Within DFT-r2SCAN, YMg2Cu3 (P63/mmc) is found to have a nearest neighbours (Cu–Cu) of 2.56 Å, a nearest neighbours (Mg–Cu) of 2.62 Å and a nearest neighbours (Y–Cu) of 2.89 Å. Within DFT-r2SCAN, Sc4Rh7Si6 (Im-3m) is found to have an elastic constant (C11) of 294 GPa, an elastic constant (C12) of 112 GPa and an elastic constant (C44) of 107 GPa. HfZrNi4Ga2 (P-6m2) was studied in DFT-r2SCAN, where its states at Fermi level with spin-orbit coupling equals 0.60 per eV per atom. Within r2SCAN+rVV10, UCl2F2 (C2/m) is found to have a mean electron effective mass of 27.00 m_e. K2AuI (P21/m) was studied in r2SCAN+rVV10, where its mean Bader charge (K) equals 0.80 e, its mean Bader charge (Au) equals -0.78 e and its mean Bader charge (I) equals -0.81 e. Rb2KPuBr6 (P21/c) was studied in r2SCAN+rVV10 shifted to the HSE06 gap, where its onset of direct absorption at 1 per μm equals 5.52 eV, its calculated onset above band gap equals 1.95 eV, its onset of direct absorption at 10 per μm equals 5.60 eV, its direct absorption at 589 nm equals 0.00 per μm and its efficiency of an ideal solar cell 0.5 μm thick by direct absorption equals 0.1 %. Within r2SCAN+rVV10, BaAg2SiSe2S2 (C2) is found to have an electron mass (at 7° from c) of 0.19 m_e, an electron mass (along b) of 0.20 m_e and an electron mass (at 7° from the normal to the bc plane) of 0.32 m_e. PbEr2S4 (Pnma) was studied in DFT-r2SCAN, where its bulk over shear modulus equals 1.95, its longitudinal sound speed equals 3.90 km/s, its transverse sound speed equals 2.15 km/s, its mean sound speed equals 2.40 km/s, its Debye temperature equals 247 K and its minimum lattice thermal conductivity equals 0.55 W/(m K).